Simulation summary

Compound; Space group; Functional; Result
Cu-In-Ga compound Cu6InGa; P-6m2, hexagonal; DFT-r2SCAN; E_form -0.04 eV/atom
NbTiSi2 (niobium titanium silicide); Amm2, orthorhombic; SG4; cell volume per atom 14.8 A^3/atom
La-Au compound LaAu4; I4/mmm, tetragonal; DFT-r2SCAN; cell volume per atom 21.7 A^3/atom
Sc-Zr-In compound ScZrIn; I4mm, tetragonal; DFT-r2SCAN; E_form -0.36 eV/atom